When HfAgSiAs in P4/nmm is calculated with LDA, the formation energy is -0.50 eV/atom.
When GaAl2P3 in P3m1, no. 156 is calculated with HSE06@PBE, the calculated smallest direct gap is 2.957 eV.
When ZrCoNi in Cmcm, no. 63 is calculated with HSE (remark: without LO-TO splitting), the highest zone-center phonon is 288 cm-1.
We ran LDA on V7Rh in I4/mmm, no. 139 (-3% biaxial strain in the (001) plane, other dimensions held) (remark: doubtful: the average over energy may be far from the value at the Fermi level itself, and can even change the other way) and found that its density of states within about 0.2 eV of the Fermi level is 0.800 states/eV per atom.